monoclinic hafnium(IV) oxide (space group P2_1/c), In-Lu pair (In_{Hf}–Lu_{Hf}), spin magnetic moments of 1 and 0 μB in charge states -1 and -2, respectively, metastable in charge state -2
functional: HSE06
remark: one charge is never the lowest (negative U); the pair isn't bound at some charges
transition level above valence band (-1/-2): 0.98 eV
transition level below conduction band (-1/-2): 4.74 eV

HCOO adsorbed on the (111) face of iridium already covered with 1.9 cyclopentadienyl ligands per square nanometer, simulation cell of 1.61 nm² in the surface plane
functional: rev-vdW-DF2
remark: this method missed its lab check on clean surfaces; the layer has a lower arrangement that the search missed
formation energy (against H2O(g), CH4(g) and H2(g)): 1.15 eV

amorphous ternary oxide containing indium and gallium in a mole ratio of 1 to 5, Ga atom (with a share of the trapped electrons; neighbours O at 1.93, 1.96 and 2.00 Å; nearest metal Ga at 2.62 Å; 1.3 Å from the defect) at an O vacancy (charge 0; the missing O was bonded to 1 In and 2 Ga; nearest metals Ga at 1.3 Å, Ga at 1.4 Å, In at 2.6 Å, Ga at 3.3 Å and In at 3.7 Å)
functional: LAK ΔSCF on r2SCAN geometries
remark: not checked against measurements; a learned potential made the glass
core-level Ga 2p binding-energy shift (relative to its element's mean in the defect-free film): -0.25 eV

cubic boron nitride, Sn interstitial, at the global minimum of its migration energy profile
functional: HSE06
remark: a rival form or path lies close; not checked against measurements
lowest principal value of the elastic dipole (positive if it expands the crystal) (charge +2, Fermi level at the valence band top): 52.5 eV
middle principal value of the elastic dipole (positive if it expands the crystal) (charge +2, Fermi level at the valence band top): 58.5 eV
highest principal value of the elastic dipole (positive if it expands the crystal) (charge +2, Fermi level at the valence band top): 88.8 eV